DFT results

DFT (r2SCAN) gives orthorhombic La2O7SbY [Imma] a 1D u_rms(La) at 0 K of 0.035 Å, a 1D u_rms(Y) at 0 K of 0.034 Å, a 1D u_rms(Sb) at 0 K of 0.028 Å and a 1D u_rms(O) at 0 K of 0.058 Å. DFT (r2SCAN) gives rhombohedral As3NaO12Zr2 [R-3c] a 1D u_rms(Na) at 0 K of 0.078 Å, a 1D u_rms(Zr) at 0 K of 0.034 Å, a 1D u_rms(As) at 0 K of 0.036 Å and a 1D u_rms(O) at 0 K of 0.066 Å. DFT (r2SCAN) predicts that AgSi2BO6 [C2/c] has a 1D u_rms(Ag) at 0 K of 0.050 Å, a 1D u_rms(Si) at 0 K of 0.040 Å, a 1D u_rms(B) at 0 K of 0.051 Å and a 1D u_rms(O) at 0 K of 0.058 Å. DFT (r2SCAN) gives rhombohedral Mo6S8Sr [R-3] a 1D u_rms(Sr) at 0 K of 0.051 Å, a 1D u_rms(Mo) at 0 K of 0.035 Å and a 1D u_rms(S) at 0 K of 0.051 Å. DFT (r2SCAN) predicts that monoclinic BaIrLa2O8 [P2/m] has a 1D u_rms(Ba) at 0 K of 0.038 Å, a 1D u_rms(La) at 0 K of 0.033 Å, a 1D u_rms(Ir) at 0 K of 0.027 Å and a 1D u_rms(O) at 0 K of 0.059 Å. r2SCAN+rVV10 gives Rb2SnCl6 [Fm-3m] a 1D u_rms(Rb) at 0 K of 0.059 Å, a 1D u_rms(Sn) at 0 K of 0.041 Å and a 1D u_rms(Cl) at 0 K of 0.066 Å. DFT (r2SCAN) gives Sr3CaO4 [Cmmm] a 1D u_rms(Sr) at 0 K of 0.038 Å, a 1D u_rms(Ca) at 0 K of 0.049 Å and a 1D u_rms(O) at 0 K of 0.061 Å. r2SCAN+U predicts that trigonal Cl6CrNa3 [P-31c] has a 1D u_rms(Na) at 0 K of 0.075 Å, a 1D u_rms(Cr) at 0 K of 0.048 Å and a 1D u_rms(Cl) at 0 K of 0.064 Å. r2SCAN+rVV10 predicts that Na2H2P2O6·6H2O [C2/c] has a 1D u_rms(Na) at 0 K of 0.068 Å, a 1D u_rms(H) at 0 K of 0.138 Å, a 1D u_rms(P) at 0 K of 0.047 Å and a 1D u_rms(O) at 0 K of 0.072 Å. DFT (r2SCAN) gives MgZn2BeO4 [I-42m] a 1D u_rms(Mg) at 0 K of 0.050 Å, a 1D u_rms(Zn) at 0 K of 0.041 Å, a 1D u_rms(Be) at 0 K of 0.059 Å and a 1D u_rms(O) at 0 K of 0.052 Å. DFT (r2SCAN) gives tetragonal BiHf2InPt2 [I-42d] a 1D u_rms(Hf) at 0 K of 0.029 Å, a 1D u_rms(Pt) at 0 K of 0.029 Å, a 1D u_rms(In) at 0 K of 0.034 Å and a 1D u_rms(Bi) at 0 K of 0.029 Å. DFT (r2SCAN) gives orthorhombic Ag2Sr [Imma] a 1D u_rms(Sr) at 0 K of 0.047 Å and a 1D u_rms(Ag) at 0 K of 0.046 Å. r2SCAN+rVV10 gives Sr4PbI4 [C2/m] a 1D u_rms(Sr) at 0 K of 0.049 Å, a 1D u_rms(Pb) at 0 K of 0.038 Å and a 1D u_rms(I) at 0 K of 0.050 Å. DFT (r2SCAN) predicts that full-Heusler LuPd2Sn has a 1D u_rms(Lu) at 0 K of 0.034 Å, a 1D u_rms(Pd) at 0 K of 0.048 Å and a 1D u_rms(Sn) at 0 K of 0.037 Å. DFT (r2SCAN) gives MnAlCr4S8 [F-43m] a 1D u_rms(Mn) at 0 K of 0.046 Å, a 1D u_rms(Al) at 0 K of 0.051 Å, a 1D u_rms(Cr) at 0 K of 0.042 Å and a 1D u_rms(S) at 0 K of 0.049 Å. DFT (r2SCAN) predicts that monoclinic B2Ba2O6Sr [C2/m] has a 1D u_rms(Ba) at 0 K of 0.038 Å, a 1D u_rms(Sr) at 0 K of 0.039 Å, a 1D u_rms(B) at 0 K of 0.054 Å and a 1D u_rms(O) at 0 K of 0.064 Å. r2SCAN+rVV10 predicts that hexagonal Cl9Rb3Ru2 [P6_3/mmc] has a 1D u_rms(Rb) at 0 K of 0.056 Å, a 1D u_rms(Ru) at 0 K of 0.038 Å and a 1D u_rms(Cl) at 0 K of 0.060 Å. DFT (r2SCAN) predicts that tetragonal FePtSb2Zr2 [I-42d] has a 1D u_rms(Zr) at 0 K of 0.034 Å, a 1D u_rms(Fe) at 0 K of 0.039 Å, a 1D u_rms(Pt) at 0 K of 0.029 Å and a 1D u_rms(Sb) at 0 K of 0.032 Å. DFT (r2SCAN) gives trigonal CoGeMn [P3m1] a 1D u_rms(Mn) at 0 K of 0.043 Å, a 1D u_rms(Co) at 0 K of 0.044 Å and a 1D u_rms(Ge) at 0 K of 0.041 Å. r2SCAN+rVV10 gives rhombohedral Bi3HfK3Se8 [R-3m] a 1D u_rms(K) at 0 K of 0.064 Å, a 1D u_rms(Bi) at 0 K of 0.037 Å, a 1D u_rms(Hf) at 0 K of 0.037 Å and a 1D u_rms(Se) at 0 K of 0.045 Å. r2SCAN+rVV10 gives orthorhombic H4N2NaRb [Pnma] a 1D u_rms(Rb) at 0 K of 0.056 Å, a 1D u_rms(Na) at 0 K of 0.069 Å, a 1D u_rms(N) at 0 K of 0.082 Å and a 1D u_rms(H) at 0 K of 0.163 Å. DFT (r2SCAN) gives CaSi2B2O8 [P-1] a 1D u_rms(Ca) at 0 K of 0.053 Å, a 1D u_rms(Si) at 0 K of 0.040 Å, a 1D u_rms(B) at 0 K of 0.050 Å and a 1D u_rms(O) at 0 K of 0.048 Å. DFT (r2SCAN) predicts that tetragonal O4SnSr2 [P4_2/ncm] has a 1D u_rms(Sr) at 0 K of 0.041 Å, a 1D u_rms(Sn) at 0 K of 0.029 Å and a 1D u_rms(O) at 0 K of 0.062 Å. DFT (r2SCAN) gives trigonal FeH8Mg2Sr [P-3m1] a 1D u_rms(Sr) at 0 K of 0.043 Å, a 1D u_rms(Mg) at 0 K of 0.056 Å, a 1D u_rms(Fe) at 0 K of 0.039 Å and a 1D u_rms(H) at 0 K of 0.138 Å.